formula & symmetry & system & theory & remark & result \\
\hline
Al₂MgO₄ spinel & Fd-3m, #227 & substitutional cobalt impurity at the aluminum site & DFT-HSE06 & this charge state isn't settled & nearest-neighbour Co–O distance, charge state -2 2.17 Å; off-centre displacement of the Co atom at charge -2 0.00 Å \\
monoclinic HfO2 & P21/c & interstitial Co & DFT-r2SCAN & - & nearest-neighbour Co–O distance, charge state +4 1.77 Å; nearest-neighbour Co–O distance, charge state +3 1.83 Å; nearest-neighbour Co–O distance, charge state +2 1.88 Å; nearest-neighbour Co–O distance, charge state 0 1.91 Å; nearest-neighbour Co–O distance, charge state -1 1.88 Å \\
monoclinic ZrO₂ & P2₁/c, #14 & interstitial cobalt atom & DFT-r2SCAN & this charge state isn't settled & nearest-neighbour Co–O distance, charge state +1 1.99 Å \\
wurtzite BeO & P6₃mc, #186 & substitutional cobalt impurity at the beryllium site & DFT-r2SCAN & - & nearest-neighbour Co–O distance, charge state -2 1.88 Å; off-centre displacement of the Co atom at charge -2 0.31 Å; nearest-neighbour Co–O distance, charge state -3 1.87 Å; off-centre displacement of the Co atom at charge -3 0.39 Å \\
alpha-Al2O3 & R-3c & Co on Al's site & DD-RSH-CAM & - & nearest-neighbour Co–O distance, charge state +4 1.88 Å; off-centre displacement of the Co atom at charge +4 0.15 Å; nearest-neighbour Co–O distance, charge state +2 1.85 Å; off-centre displacement of the Co atom at charge +2 0.14 Å; nearest-neighbour Co–O distance, charge state 0 1.89 Å; off-centre displacement of the Co atom at charge 0 0.02 Å \\
GaInZnO₄ & R3m, #160 & substitutional cobalt impurity at the zinc site & DD-RSH-CAM & - & nearest-neighbour Co–O distance, charge state 0 2.01 Å; off-centre displacement of the Co atom at charge 0 0.06 Å \\
MgO & - & interstitial cobalt atom & DFT-HSE06 & - & nearest-neighbour Co–O distance, charge state +3 1.74 Å; nearest-neighbour Co–O distance, charge state +2 1.82 Å; nearest-neighbour Co–O distance, charge state +1 1.73 Å; nearest-neighbour Co–O distance, charge state 0 1.79 Å; nearest-neighbour Co–O distance, charge state -1 1.85 Å \\